Simulation summary

## Eu3InN [Pm-3m], neutral N vacancy
r²SCAN results
vacancy-induced Δμ_tot: 1.31 Bohr magnetons

## Cd3ZnO4 [Pmn21], neutral Cd vacancy
r²SCAN results
vacancy-induced Δμ_tot: 1.62 Bohr magnetons

## tetragonal Cu₃Au₄ [I4/mmm], neutral Cu monovacancy (V_{Cu})
r²SCAN results
vacancy-induced Δμ_tot: 0.00 Bohr magnetons

## CdSnO3 [Pnma], neutral Cd vacancy
r²SCAN results
vacancy-induced Δμ_tot: 2 Bohr magnetons